{"formula": "HfCp(NMe2)3 adsorbed on bare Cu(100)", "case": "coverage 0.99 per nm², intact", "xc": "rev-vdW-DF2", "shortest N-Cu bond length between adsorbate and surface [angstrom]": 2.18}